1. HfZrN2 [P-6m2], V substituting for Zr, 1 in 9: DFT (r2SCAN) lattice parameter a 3.140 Å, length of lattice vector c 5.445 Å, ⟨d⟩ from the doped site to its 6 NNs 2.233 Å, change in cell volume per atom -1.409 %
2. gold monoiodide [P4₂/ncm], tellurium substituting for iodine (Te_I), 12.5% Te-doped, under +3% (001) epitaxial strain: PBE+D3(BJ) lattice parameter a 4.398 Å, length of lattice vector c 13.33 Å, ⟨d⟩ from the doped site to its 2 NNs 2.565 Å, change in cell volume per atom -1.098 %
3. TeSeO₆ [C2], 2D slab, 1-layer-thick film: r2SCAN+D4 ionization potential 9.60 eV
4. Al₂ScInO₆(001) surface [P2₁/c], 10.3 Å thick: DFT (r2SCAN) electron affinity 4.61 eV
5. MoWSi₄(100) surface [C2/m], 15.6 Å thick: DFT-PBE electronic DOS in a window of about ±0.2 eV centered on the Fermi energy 0.289 states/eV per atom
6. AlBAs₂ [P4̄m2]: DFT-PBEsol (remark: doubtful: the cell and its end members may not have kept one structure) alloy formation enthalpy from the F4̄3m parent compounds BAs and AlAs 218.8 meV atom⁻¹
7. Al₅PAs₄ [R3m]: MACE-MPA-0 (machine-learned potential) (remark: without LO-TO splitting) top zone-centre optical mode 408 cm-1
8. GeSi₂N₄ [P2₁/m], oxygen substituting for nitrogen (O_N) (site 4 of 4), 1 out of 16: DFT-PBE (remark: doubtful: it includes the strain energy of another functional's geometry) substitutional energy 0.50 eV
9. Pb₄SSe₃ [R3̄m], bismuth substituting for selenium (Bi_Se) (site 1 of 2), 1 out of 12: DFT-PBEsol substitutional energy 2.09 eV
10. A15 AuNb₃, lithium substituting for gold (Li_Au), 1 out of 8: DFT-PBE electronic DOS in a window of about ±0.4 eV centered on the Fermi energy 1.135 states/eV per atom
11. GaIn₂SbAs₂(112̄0) surface [P3m1], 6.6 Å thick: PBE+D3(BJ) theoretical smallest valence-to-conduction band gap at the same k-point 0.694 eV
12. VTaC2 [R-3m], W substituting for Ta, 1 in 7: DFT (r2SCAN) electronic DOS in a window of about ±0.4 eV centered on the Fermi energy 0.428 states/eV per atom